monoclinic HfO2 [P21/c], P on O's site, on the O site with 3 Hf neighbours at a mean 2.08 Å, net spin 0 μB at charge +5 and 1 μB at charge +4, in a metastable form at charge +4 / DD-r2SCAN (remark: it has rearranged away from the named sites; one charge is never the lowest (negative U); the host also self-traps holes; such values missed their lab check) / emission width at 0 K (hole capture at charge +4): 0.55 eV